Compound, System, Functional, Remark, Result
ferroelectric orthorhombic hafnium oxide, "yttrium–aluminum defect pair (YHf–AlHf), charge -1, spin 1/2, about C1 symmetry, nucleus: O with 1 Al at 1.90 Å, 1 Hf at 2.29 Å and 1 Y at 2.56 Å, with the most spin", r²SCAN on HSE06 geometries, this charge is never the stable one; the electron may be partly the host's own, quadrupole coupling eQVzz/h of ¹⁷O -10.3 MHz; net spin on the atom (in its Voronoi cell) 0.652 electrons
surface step Al(CH3)2* + ZrCl4* → Al(CH3)2Cl* + ZrCl3* at the Al-terminated (110) facet of D0_23-type ZrAl3, -, RPBE//rev-vdW-DF2, -, activation barrier from the separately adsorbed reactants 0.94 eV